[PBE] HfSiCSn (space group Pmm2), on the lattice of GeSiCSn: mean NN distance = 2.115 Å, average nearest-neighbor distance at the 4-coordinate Hf site = 2.670 Å
[PBE] LaLuAl2O6 (space group I-42m), +2% [110] uniaxial strain, lateral dimensions fixed: mean NN distance = 2.015 Å, shortest bond length from La to its first coordination sphere = 2.495 Å, maximum first-shell bond length around lanthanum = 2.944 Å